Relaxed structures from a DFT study of the reaction Rh(acac)(cod)* → Rh(cyclo[CCH2CH2CHCHCH2CH2CH])(acac)* + H* on Rh(211) precovered with 7.9 NH per nm²

They can include metastable forms and reference structures, such as a clean host or a free molecule. Learned potentials proposed many of the starting structures, and made any amorphous part.

A slab (H14N14Rh120), relaxed in rev-vdW-DF2 with the first 60 atoms held:
148
Lattice="13.4753 0 0 -2.6951 13.2031 0 0 0 27.5" pbc="T T F"
Rh 6.738 0 6
Rh -0.27 1.32 6
Rh 6.199 2.641 6
Rh -0.808 3.961 6
Rh 5.66 5.281 6
Rh -1.347 6.601 6
Rh 5.121 7.922 6
Rh -1.887 9.242 6
Rh 4.582 10.562 6
Rh -2.426 11.883 6
Rh 2.156 0.44 6.778
Rh 8.624 1.76 6.778
Rh 1.617 3.081 6.778
Rh 8.085 4.401 6.778
Rh 1.078 5.721 6.778
Rh 7.546 7.042 6.778
Rh 0.539 8.362 6.778
Rh 7.007 9.682 6.778
Rh 0 11.002 6.778
Rh 6.468 12.323 6.778
Rh 11.05 0.88 7.556
Rh 4.043 2.2 7.556
Rh 10.511 3.521 7.556
Rh 3.504 4.841 7.556
Rh 9.972 6.161 7.556
Rh 2.965 7.482 7.556
Rh 9.433 8.802 7.556
Rh 2.426 10.122 7.556
Rh 8.894 11.443 7.556
Rh 1.887 12.763 7.556
Rh 0 0 8.334
Rh 6.468 1.32 8.334
Rh -0.539 2.641 8.334
Rh 5.929 3.961 8.334
Rh -1.078 5.281 8.334
Rh 5.39 6.601 8.334
Rh -1.617 7.922 8.334
Rh 4.851 9.242 8.334
Rh -2.156 10.562 8.334
Rh 4.312 11.883 8.334
Rh 8.894 0.44 9.112
Rh 1.887 1.76 9.112
Rh 8.355 3.081 9.112
Rh 1.347 4.401 9.112
Rh 7.816 5.721 9.112
Rh 0.808 7.042 9.112
Rh 7.277 8.362 9.112
Rh 0.27 9.682 9.112
Rh 6.738 11.002 9.112
Rh -0.269 12.323 9.112
Rh 4.312 0.88 9.89
Rh 10.78 2.2 9.89
Rh 3.773 3.521 9.89
Rh 10.241 4.841 9.89
Rh 3.234 6.161 9.89
Rh 9.702 7.482 9.89
Rh 2.695 8.802 9.89
Rh 9.163 10.122 9.89
Rh 2.156 11.443 9.89
Rh 8.624 12.763 9.89
Rh -0.25 1.326 10.632
Rh 12.117 6.592 10.65
Rh 4.573 10.568 10.632
Rh 11.039 11.884 10.643
Rh 6.726 0.002 10.652
Rh 6.182 2.645 10.669
Rh 12.66 3.964 10.661
Rh 5.676 5.285 10.66
Rh 5.106 7.922 10.661
Rh 11.578 9.227 10.661
Rh 2.139 0.416 11.449
Rh 8.606 1.784 11.421
Rh 1.612 3.083 11.419
Rh 8.071 4.408 11.427
Rh 1.059 5.717 11.432
Rh 7.541 7.035 11.431
Rh 0.506 8.354 11.415
Rh 6.984 9.654 11.428
Rh -0.005 10.996 11.381
Rh 6.455 12.329 11.379
Rh 2.957 7.472 12.148
Rh 11.06 0.895 12.15
Rh 4.038 2.188 12.182
Rh 10.477 3.519 12.176
Rh 3.522 4.85 12.196
Rh 9.922 6.146 12.178
Rh 9.427 8.785 12.177
Rh 2.393 10.121 12.176
Rh 8.905 11.436 12.157
Rh 1.852 12.763 12.174
Rh 13.453 0.024 12.994
Rh 5.327 6.63 13.043
Rh 11.839 7.868 13.047
Rh 4.848 9.312 13.002
Rh 11.271 10.533 13.015
Rh 6.416 1.307 13.089
Rh 12.915 2.586 13.084
Rh 5.867 3.935 13.055
Rh 4.306 11.877 13.125
Rh 12.334 5.262 13.15
Rh 0.847 7.109 13.739
Rh 6.811 11.046 13.685
Rh 8.976 0.42 13.758
Rh 1.825 1.704 13.759
Rh 8.312 3.079 13.848
Rh 1.369 4.413 13.841
Rh 0.237 9.659 13.755
Rh 7.204 8.426 13.865
Rh -0.372 12.28 13.921
Rh 8.622 12.778 14.41
N 7.206 0.136 14.471
Rh 10.767 2.107 14.473
N -0.412 3.964 14.473
Rh 7.561 5.716 14.475
Rh 2.731 8.827 14.522
Rh 9.156 10.252 14.475
Rh 4.27 0.843 14.572
Rh 3.749 3.487 14.585
Rh 3.211 6.203 14.603
N 11.555 6.562 14.617
N 3.98 10.396 14.643
Rh 2.154 11.37 14.558
Rh 10.185 4.914 14.705
Rh 9.698 7.522 14.692
N -1.187 10.64 14.678
N 6.791 3.953 14.782
N 6.146 7.017 14.779
H 6.87 0.037 15.439
N 2.896 1.934 15.433
H -0.749 3.898 15.444
N 9.538 3.216 15.471
N 2.473 4.645 15.51
H -1.336 6.677 15.454
N 1.838 7.379 15.461
N 8.388 8.791 15.459
H 4.601 10.523 15.453
N 0.874 12.452 15.512
H 6.343 3.609 15.645
H 5.595 7.15 15.64
H -1.565 10.518 15.627
N 8.988 6.03 15.832
H 2.503 1.833 16.378
H 9.122 3.136 16.407
H 1.441 7.338 16.407
H 8.031 8.712 16.42
H 2.095 4.564 16.463
H 0.485 12.36 16.459
H 8.905 6.016 16.857
